Calculated properties

crystal	space group	method	remark	mixing energy relative to YCoSi and YCoGe in the P4/nmm structure [meV/atom]
Y4Co4Si3Ge	I4mm	LDA	doubtful: it includes the strain energy of another functional's geometry	3.723